crystal	symmetry	functional	result
TaRhCu	#44	DFT-r2SCAN	stiffness matrix element C11 275 GPa; stiffness matrix element C12 223 GPa; stiffness matrix element C13 143 GPa; stiffness matrix element C22 287 GPa; stiffness matrix element C23 197 GPa; stiffness matrix element C33 398 GPa
Mg2RuZn	#44	DFT-r2SCAN	stiffness matrix element C44 33.6 GPa; stiffness matrix element C55 77.0 GPa; stiffness matrix element C66 89.7 GPa
MgCr2Sb2(PO4)4	#2	r2SCAN+U	stiffness matrix element C24 -4.6 GPa; stiffness matrix element C25 -12.9 GPa; stiffness matrix element C26 2.0 GPa; stiffness matrix element C34 -9.9 GPa; stiffness matrix element C35 -2.9 GPa; stiffness matrix element C36 14.3 GPa
La2AgSi3	#44	DFT-r2SCAN	stiffness matrix element C44 61.9 GPa; stiffness matrix element C55 56.6 GPa; stiffness matrix element C66 58.9 GPa
BaAuSb3	#11	r2SCAN+rVV10	stiffness matrix element C46 2.5 GPa
As2Te3O11	P-1	r2SCAN+rVV10	stiffness matrix element C11 147 GPa; stiffness matrix element C12 16.3 GPa; stiffness matrix element C13 22.0 GPa; stiffness matrix element C22 58.8 GPa; stiffness matrix element C23 32.8 GPa; stiffness matrix element C33 51.5 GPa
Cu3(SeO3)2Cl2	#12	r2SCAN+rVV10	stiffness matrix element C44 1.1 GPa; stiffness matrix element C55 28.4 GPa; stiffness matrix element C66 28.7 GPa; stiffness matrix element C15 -13.0 GPa; stiffness matrix element C25 -9.2 GPa; stiffness matrix element C35 -13.4 GPa
BaSn3O4	P-62c	DFT-r2SCAN	stiffness matrix element C11 52.3 GPa; stiffness matrix element C12 30.8 GPa; stiffness matrix element C13 19.8 GPa; stiffness matrix element C33 135 GPa; stiffness matrix element C44 33.9 GPa